Simulation summary

When an atomically thin sheet of hexagonal GaTe (P63/mmc) (1 layer) is calculated with PBE+D3(BJ), the electron affinity is 3.80 eV.
We ran GGA-PBE on RbAlGeO4 (P63) and found that its orientationally averaged electronic relative permittivity ε_r,∞ is 2.651, its n_∞ (orientational average) is 1.628 and its extraordinary minus ordinary refractive index is -0.012.
We ran r2SCAN+rVV10 on MnFeP2Te6 (R3) and found that its total density of states (TDOS) at E_F is 0.734 states/eV per atom, its electron spin polarization in an energy window around E_F is -1.05 % and its largest single-site spin moment (m_max) is 3.760 μB.
When HfZrSe2Te2 (P2/m) is calculated with DFT-LDA, the electronic density of states near the Fermi level (within about 0.4 eV) is 0.233 states/eV per atom.
When InGaSe2 (R3m) is calculated with DFT-LDA, the Hill-averaged shear modulus G_H is 17.84 GPa, the VRH-averaged elastic modulus E is 44.80 GPa, the elastic constant C11 is 84.72 GPa, the elastic constant C12 is 24.79 GPa and the elastic constant C13 is 13.59 GPa.
We ran TPSS on HfSnSi2O8 (Fmm2) (remark: doubtful: it includes the strain energy of another functional's geometry) and found that its formation energy per atom is -2.57 eV per atom.
When SiGe (I-4m2) is calculated with r²SCAN, the cell length a is 3.925 angstrom and the cell parameter along the c axis is 16.64 angstrom.
We ran SevenNet-0 (machine-learned potential) on a neutral B vacancy in RuB2 (Pmmn) (24-atom cell, Ru-rich) and found that its ΔE_f is 0.63 eV.
We ran PBE+D3(BJ) on a Cl dopant on an I site (Cl_{I}) (next to 3 Mn) in PbMnI4 (R-3m) (1 in 16) and found that its cell length a is 4.235 angstrom, its cell parameter along the c axis is 41.77 angstrom, its average distance from the impurity site to the 3 nearest atoms is 2.653 angstrom and its volume change per atom is -1.389 %.
When a B dopant on a Si site (B_{Si}) (site 1 of 5) in Ge7Si5 (P3m1) (1 in 15) is calculated with GGA-PBEsol (remark: doubtful), the substitution energy E_sub is 0.73 eV.
We ran PBE+D3(BJ) on a Bi dopant on a Se site (Bi_{Se}) (next to 3 Mo) in TaMoS2Se2 (P3m1) (1 in 8) and found that its electronic density of states near the Fermi level (within about 0.4 eV) is 0.494 states/eV per atom.
When ZrTa6 (R-3) is calculated with vdW-DF-cx, the electronic density of states near the Fermi level (within about 0.4 eV) is 1.371 states/eV per atom.
We ran MACE-MPA-0 (machine-learned potential) on a neutral vacancy on the C sublattice (V_{C}) in Al2CS (R-3m) (28-atom cell, from the pure elements) and found that its ΔE_f is 1.19 eV.
We ran PET-OMat-S (machine-learned potential) on VWSi (P-62m) and found that its elastic constant C44 is 93.10 GPa, its max. Γ phonon freq. (computed cell) is 483.3 1/cm, its ν (Hill average) is 0.309, its longitudinal wave velocity of the polycrystalline aggregate is 5.784 km/s, its polycrystalline transverse sound velocity is 3.039 km/s and its elastic-constant Debye temperature T_D is 417.5 K.
We ran r²SCAN on N substituting for C in zinc-blende GeC (F-43m) (1 in 16) (remark: doubtful) and found that its cell spin magnetic moment is 0.025 μB and its largest single-site spin moment (m_max) is 0.000 μB.
We ran GGA-PBE on a sheet of Pt2PBr (R3m) (2 layers) (remark: doubtful) and found that its ionisation energy is 5.32 eV.